Computed values

Compound, Space group, Case, Theory, Remark, Isotropic ¹¹⁹Sn hyperfine coupling constant A_iso [MHz], Anisotropic ¹¹⁹Sn hyperfine coupling constant b (A∥ = a + 2b) [MHz]
diamond cubic silicon, -, "cobalt–tin defect pair (Co_i–Sn_Si), charge +1, spin 1, about C2v symmetry, nucleus: Sn with 4 Si at 2.52 to 2.57 Å and 1 Co at 2.85 Å, part of the defect, 2.85 Å from the atom with the most spin", r2SCAN on HSE06 geometries, "rough, as it's sensitive to the k-mesh; the isotropic part lacks core polarization", -23.2, -2.00
rutile tin dioxide, -, "vacancy–tantalum defect pair (V_Sn–Ta_Sn), charge -2, spin 1/2, about C1 symmetry, nucleus: Sn with 6 O at 1.97 to 2.10 Å, 5.07 Å from the atom with the most spin", HSE, the isotropic part lacks core polarization, 13.8, -0.95
wurtzite gallium nitride, P6_3mc, "tin–iron defect pair (Sn_Ga–Fe_Ga), charge 0, spin 2, about Cs symmetry, nucleus: Sn with 4 N at 2.00 to 2.07 Å, part of the defect, 3.25 Å from the atom with the most spin", r2SCAN on HSE06 geometries, the isotropic part lacks core polarization, 42.2, -0.97
diamond (carbon), -, "vacancy–tin defect pair (V_C–Sn_C), charge -1, spin 1/2, about C2h symmetry, nucleus: Sn with 6 C at 2.08 to 2.09 Å, part of the defect, 2.09 Å from the atom with the most spin", DD-PBE0 on HSE06 geometries, the isotropic part lacks core polarization, 851, -16.4
monoclinic hafnium oxide, P2_1/c, "copper–tin defect pair (Cu_i–Sn_Hf), charge +2, spin 1/2, about C1 symmetry, nucleus: Sn with 7 O at 2.03 to 2.37 Å and 1 Cu at 2.53 Å, part of the defect, 2.53 Å from the atom with the most spin", HSE, the isotropic part lacks core polarization, 28.8, -1.21
bixbyite indium oxide, -, "tin–magnesium defect pair (Sn_In–Mg_In), charge +1, spin 1/2, on the In site with 6 O at a mean 2.18 Å and the In site with 6 O at a mean 2.19 Å, about C1 symmetry, nucleus: Sn with 6 O at 2.06 to 2.10 Å, part of the defect, 5.13 Å from the atom with the most spin", HSE, the isotropic part lacks core polarization, 3.54, -0.27
beta-gallium oxide, -, "tin–calcium defect pair (Sn_Ga–Ca_Ga), charge +1, spin 1/2, on the Ga site with 6 O at a mean 2.00 Å and the Ga site with 6 O at a mean 2.00 Å, about C1 symmetry, nucleus: Sn with 6 O at 2.02 to 2.10 Å, part of the defect, 5.03 Å from the atom with the most spin", r2SCAN on HSE06 geometries, the isotropic part lacks core polarization, 5.00, -0.25
low quartz (silica), -, "tin–magnesium defect pair (Sn_Si–Mg_Si), charge -1, spin 1/2, about C1 symmetry, nucleus: Sn with 4 O at 1.90 to 1.93 Å, part of the defect, 1.93 Å from the atom with the most spin", r2SCAN on HSE06 geometries, "HSE06, which gave the structure, may spread the hole too far; the isotropic part lacks core polarization", 495, -10.6